oxygen adsorbed on +2%-strained Ru(0001) after dosing 30 L O2 at 200 K by the mean of r2SCAN and BEEF-vdW => ΔE_ads for the last O atoms to adsorb -1.63 eV, integral adsorption energy per O atom -2.38 eV
atomic oxygen on the Rh(111) surface following a 1000 L O2 exposure at 250 K by the mean of r2SCAN and BEEF-vdW => ΔE_ads for the last O atoms to adsorb -1.39 eV, integral adsorption energy per O atom -1.69 eV